DFT results

At the r²SCAN+rVV10 level, orthorhombic SnSr<sub>2</sub>Te<sub>4</sub> (Ama2) shows a CBM effective mass of 0.33 m_0. At the r²SCAN+rVV10 level, monoclinic ThSc<sub>2</sub>Cs<sub>3</sub>Te<sub>6</sub> (C2/m) shows a Fermi-level DOS including spin-orbit effects of 0.46 per eV per atom. At the r²SCAN + SOC level, tetragonal magnesium indium selenide (P-42m) shows a spin-orbit split-off energy of 0.35 eV, a spin-orbit-induced spin splitting in the valence band of 0.00 meV, a spin-splitting parameter α of the valence band of 0.07 eV Å, a spin splitting of the conduction band of 0.00 meV and a linear spin-splitting coefficient of the conduction band of 0.07 eV Å. According to r²SCAN+rVV10, tetragonal TcCs<sub>2</sub>BrCl<sub>5</sub> (I4mm) has a m<sub>e</sub>* (∥ ab) of 3.2 m_0.